{"formula": "CuKCs2F6 double perovskite", "case": "under biaxial strain of -2.4% in the (111) plane, other dimensions fixed", "xc": "r2SCAN+rVV10", "total magnetic moment per atom [μ_B/atom]": 0.2}
{"formula": "Ag4Ti3", "sg": "I4/mmm", "xc": "AM05", "total magnetic moment per atom [μ_B/atom]": 0.1}
{"formula": "Fe2Sb2O7", "sg": "C2/m", "xc": "HSEsol", "remark": "not the ground state", "total magnetic moment per atom [μ_B/atom]": 0.7}
{"formula": "Zn3FeZr2", "sg": "R-3m", "xc": "vdW-DF-cx", "total magnetic moment per atom [μ_B/atom]": 0.0}
{"formula": "Au4V3Nb", "sg": "I4/mmm", "xc": "DFT-HSE06", "total magnetic moment per atom [μ_B/atom]": 0.8}
{"formula": "RhLu2MgO6", "sg": "R-3", "xc": "r2SCAN+rVV10", "total magnetic moment per atom [μ_B/atom]": 0.1}
{"formula": "Ni2FeTa", "sg": "I4/mmm", "xc": "AM05", "total magnetic moment per atom [μ_B/atom]": 0.4}
{"formula": "Cu2Co2NiTa", "sg": "Imm2", "xc": "DFT (LDA)", "total magnetic moment per atom [μ_B/atom]": 0.2}